r2SCAN meta-GGA run on double perovskite Sm2MgIrO6 finished: distance to the next valence band of its spin = 0.00 eV
r2SCAN+rVV10 run on FeIn2Te3Se in P1 finished: distance to the next valence band of its spin = 0.44 eV
r2SCAN+rVV10 run on NaCaRuCl6 in P-31c finished: distance to the next valence band of its spin = 0.00 eV
r2SCAN+U run on Ag2Co3(P2O7)2 in P-1 finished: distance to the next valence band of its spin = 0.10 eV